Computed values

α-Al2O3 (R-3c, rhombohedral), carbon interstitial, charge +1, spin 1/2, about C1 symmetry, nucleus: Al with 6 O at 1.84 to 2.03 Å, 2.5 Å from the atom with the most spin | r2SCAN on HSE06 geometries (remark: this charge is never the stable one) | ²⁷Al quadrupolar coupling constant: 3.23 MHz | site spin magnetisation (Voronoi-cell integration): 0.005 electrons
2H-AlN, phosphorus-on-nitrogen substitution, charge +1, spin 1/2, about C3v symmetry, nucleus: Al with 3 N at 1.85 to 1.88 Å and 1 P at 2.22 Å, 2.22 Å from the atom with the most spin, mean of 3 alike | PBEsol on HSE06 geometries | ²⁷Al quadrupolar coupling constant: 5.59 MHz | site spin magnetisation (Voronoi-cell integration): 0.010 electrons